DFT results

wurtzite AlN in P63mc, Hg on Al's site, charge +1, spin 1, about Cs symmetry, nucleus: Al with 4 N at 1.87 to 1.89 Å, 1.89 Å from the atom with the most spin, mean of 2 alike
functional: DFT-HSE06
remark: the isotropic part lacks core polarization
principal ²⁷Al hyperfine value (smallest in size): -11.3 MHz
principal ²⁷Al hyperfine value (middle in size): -12.5 MHz
principal ²⁷Al hyperfine value (largest in size): -12.7 MHz

corundum (alumina), N_O-Zn_Al associate, charge +1, spin 1/2, about C1 symmetry, nucleus: Al with 6 O at 1.83 to 1.99 Å, 2.87 Å from the atom with the most spin
functional: DFT-HSE06
remark: this charge is never the stable one; the isotropic part lacks core polarization
principal ²⁷Al hyperfine value (smallest in size): 11.8 MHz
principal ²⁷Al hyperfine value (middle in size): 12.3 MHz
principal ²⁷Al hyperfine value (largest in size): 18.4 MHz